{"compound": "glassy InGaZnO4", "system": "Zn atom (bonded to 5 O; 3.98 Å from the defect) at an O vacancy holding two H (charge 0; as two H on metals; the missing O was bonded to 2 In and 1 Ga; nearest metals In at 2.0 Å, Ga at 2.0 Å, In at 2.9 Å, Ga at 3.6 Å and Ga at 3.9 Å)", "method": "HSE06 on r²SCAN geometries", "remark": "such values missed their lab check; a learned potential made the glass; includes a lasting rearrangement of the glass", "⁶⁷Zn quadrupolar coupling constant C_Q [MHz]": 22.8}